Simulation summary

Formula  Symmetry  Method  Result
Ce3CrN6  Cmc21  r²SCAN+SOC  valence spin splitting 13 meV; conduction spin splitting 29 meV
orthorhombic CaN$_2$H$_6$Cl$_2$  Imma  r²SCAN+SOC  valence spin splitting 0.00 meV; valence spin splitting coefficient α 0.00 eV Å; conduction spin splitting 0.00 meV; conduction spin splitting coefficient α 0.00 eV Å
C12H19BiN2O4S  Pc  r²SCAN+SOC  valence spin splitting 0.00 meV; conduction spin splitting 42 meV; conduction spin splitting coefficient α 0.23 eV Å
monoclinic CuNaCl$_4$  P2$_1$/c  r²SCAN+SOC  valence spin splitting 0.00 meV; valence spin splitting coefficient α 0.00 eV Å; conduction spin splitting 0.00 meV; conduction spin splitting coefficient α 0.00 eV Å
hexagonal Cr$_3$Ag$_8$O$_{12}$I$_2$  P6$_3$/m  r²SCAN+SOC  valence spin splitting 0.00 meV; valence spin splitting coefficient α 0.00 eV Å; conduction spin splitting 0.00 meV; conduction spin splitting coefficient α 0.00 eV Å
tetragonal Mg$_3$CaGeN$_4$  I4$_1$/a  r²SCAN+SOC  valence spin splitting 0.00 meV; valence spin splitting coefficient α 0.00 eV Å; conduction spin splitting 0.00 meV; conduction spin splitting coefficient α 0.00 eV Å
rhombohedral Mg$_3$As$_2$  R$\bar{3}$c  r²SCAN+SOC  valence spin splitting 0.00 meV; valence spin splitting coefficient α 0.00 eV Å; conduction spin splitting 0.00 meV; conduction spin splitting coefficient α 0.00 eV Å
C6H8K2O8  P21/c  r²SCAN+SOC  valence spin splitting 0.00 meV; valence spin splitting coefficient α 0.00 eV Å; conduction spin splitting 0.00 meV; conduction spin splitting coefficient α 0.00 eV Å
rhombohedral Ba$_8$As$_4$Br$_3$Cl  R$\bar{3}$m  r²SCAN+SOC  valence spin splitting 0.00 meV; valence spin splitting coefficient α 0.00 eV Å; conduction spin splitting 0.00 meV; conduction spin splitting coefficient α 0.00 eV Å
hexagonal BaLiAs  P$\bar{6}$m2  r²SCAN+SOC  valence spin splitting 0.00 meV; conduction spin splitting 0.00 meV
AlPS4  C2/m  r²SCAN+SOC  valence spin splitting 0.00 meV; valence spin splitting coefficient α 0.00 eV Å; conduction spin splitting 0.00 meV; conduction spin splitting coefficient α 0.00 eV Å
monoclinic AuKCsP  P2$_1$/m  r²SCAN+SOC  valence spin splitting 0.00 meV; valence spin splitting coefficient α 0.00 eV Å; conduction spin splitting 0.00 meV; conduction spin splitting coefficient α 0.00 eV Å
CaAu2O4  I41/a  r²SCAN+SOC  valence spin splitting 0.00 meV; valence spin splitting coefficient α 0.00 eV Å; conduction spin splitting 0.00 meV; conduction spin splitting coefficient α 0.00 eV Å
monoclinic KBS$_4$O$_{14}$  Cc  r²SCAN+SOC  valence spin splitting 0.00 meV; conduction spin splitting 0.00 meV
HgUO2(TeO3)2  C2/m  r²SCAN+SOC  valence spin splitting 0.00 meV; valence spin splitting coefficient α 0.00 eV Å; conduction spin splitting 0.00 meV; conduction spin splitting coefficient α 0.00 eV Å
orthorhombic Sr$_3$SiO  Imma  r²SCAN+SOC  valence spin splitting 0.00 meV; valence spin splitting coefficient α 0.00 eV Å; conduction spin splitting 0.00 meV; conduction spin splitting coefficient α 0.00 eV Å